formula	symmetry	system	method	remark	result
tetragonal CdMgSe₄Zn₂	#121	C in an interstitial position	r2SCAN+rVV10	-	binding energy (BE) of one additional C atom -5.18 eV; relaxation volume of one C interstitial 13.9 Å^3; change in total magnetization of the cell upon insertion of one C atom 2 μB
Y4Si3	I-43d	interstitial C	r²SCAN	-	binding energy (BE) of one additional C atom -1.00 eV; relaxation volume of one C interstitial 1.6 Å^3; change in total magnetization of the cell upon insertion of one C atom 0.00 μB
perovskite BiO₃Sr	-	C in an interstitial position	r²SCAN	-	binding energy (BE) of one additional C atom 1.24 eV; relaxation volume of one C interstitial 36.0 Å^3; change in total magnetization of the cell upon insertion of one C atom 0.00 μB
cubic Co₇Mn	#225	C in an interstitial position	r²SCAN	-	binding energy (BE) of one additional C atom -1.05 eV; relaxation volume of one C interstitial 5.9 Å^3; change in total magnetization of the cell upon insertion of one C atom -1.79 μB
hexagonal Pd2Ge	P-62m	interstitial C	r²SCAN	-	binding energy (BE) of one additional C atom -3.18 eV; relaxation volume of one C interstitial 7.7 Å^3; change in total magnetization of the cell upon insertion of one C atom 0.00 μB
monoclinic Ba₂O₅Y₂	#12	C in an interstitial position	r²SCAN	with one O atom pushed out of its site	binding energy (BE) of one additional C atom -4.24 eV; relaxation volume of one C interstitial 12.6 Å^3
MnGeN2	Pna21	interstitial C	r²SCAN	with the framework broken	binding energy (BE) of one additional C atom -3.04 eV
trigonal AlGa₆La₂	#164	C in an interstitial position	r²SCAN	-	binding energy (BE) of one additional C atom -2.03 eV; relaxation volume of one C interstitial 8.7 Å^3; change in total magnetization of the cell upon insertion of one C atom 0.00 μB
monoclinic C₆HfNb₅	#12	C self-interstitial	r²SCAN	-	binding energy (BE) of one additional C atom -4.51 eV; relaxation volume of one C interstitial 8.2 Å^3; change in total magnetization of the cell upon insertion of one C atom 0.00 μB
Sc5Si3	P63/mcm	interstitial C	r²SCAN	-	binding energy (BE) of one additional C atom 1.07 eV; relaxation volume of one C interstitial 2.6 Å^3; change in total magnetization of the cell upon insertion of one C atom 0.00 μB
ZnTi4N3	P63/mmc	interstitial C	r²SCAN	-	binding energy (BE) of one additional C atom -0.41 eV; relaxation volume of one C interstitial -1.8 Å^3; change in total magnetization of the cell upon insertion of one C atom 0.00 μB
cubic Al₂B₆Fe₂₁	#225	C in an interstitial position	r²SCAN	-	binding energy (BE) of one additional C atom -1.27 eV; relaxation volume of one C interstitial 3.4 Å^3; change in total magnetization of the cell upon insertion of one C atom 0.28 μB
Bi2Mg4O9	P-3c1	interstitial C	r²SCAN	-	binding energy (BE) of one additional C atom 0.39 eV; relaxation volume of one C interstitial 22.6 Å^3; change in total magnetization of the cell upon insertion of one C atom 0.00 μB
orthorhombic Ni₂P₃Ti₄	#38	C in an interstitial position	r²SCAN	-	binding energy (BE) of one additional C atom -1.19 eV; relaxation volume of one C interstitial 6.9 Å^3; change in total magnetization of the cell upon insertion of one C atom 0.00 μB
cubic NiSbZn	#216	C in an interstitial position	r²SCAN	sensitive to the k-mesh	binding energy (BE) of one additional C atom -3.76 eV
PtB	R-3m	interstitial C	r²SCAN	-	binding energy (BE) of one additional C atom -2.96 eV; relaxation volume of one C interstitial 13.3 Å^3; change in total magnetization of the cell upon insertion of one C atom 0.00 μB
monoclinic GaLa₂Ni	#11	C in an interstitial position	r²SCAN	-	binding energy (BE) of one additional C atom -0.52 eV; relaxation volume of one C interstitial 6.3 Å^3; change in total magnetization of the cell upon insertion of one C atom 0.00 μB
α-Al₂O₃	-	C in an interstitial position	r²SCAN	-	binding energy (BE) of one additional C atom -9.14 eV; relaxation volume of one C interstitial 11.9 Å^3; change in total magnetization of the cell upon insertion of one C atom 0.00 μB
orthorhombic Ba₂Fe₆O₁₁	#58	C in an interstitial position	r2SCAN+U	with one O atom pushed out of its site	binding energy (BE) of one additional C atom -3.10 eV; relaxation volume of one C interstitial 10.8 Å^3
Sc4HfN4	R-3m	interstitial C	LDA	-	binding energy (BE) of one additional C atom 1.78 eV; relaxation volume of one C interstitial 0.2 Å^3; change in total magnetization of the cell upon insertion of one C atom 0.00 μB
monoclinic HfN₅Zr₅	#12	C in an interstitial position	r²SCAN	-	binding energy (BE) of one additional C atom 2.16 eV; relaxation volume of one C interstitial 1.8 Å^3; change in total magnetization of the cell upon insertion of one C atom 0.00 μB
orthorhombic Li₅Pd₅Sr₂	#47	C in an interstitial position	r²SCAN	-	binding energy (BE) of one additional C atom -1.92 eV; relaxation volume of one C interstitial 22.4 Å^3; change in total magnetization of the cell upon insertion of one C atom 0.00 μB
tetragonal CV₄	#141	C self-interstitial	r²SCAN	-	binding energy (BE) of one additional C atom 0.47 eV; relaxation volume of one C interstitial 4.6 Å^3; change in total magnetization of the cell upon insertion of one C atom 0.00 μB
Sc4In2O9	P-3c1	interstitial C	r²SCAN	-	binding energy (BE) of one additional C atom -5.70 eV; relaxation volume of one C interstitial 13.9 Å^3; change in total magnetization of the cell upon insertion of one C atom 0.00 μB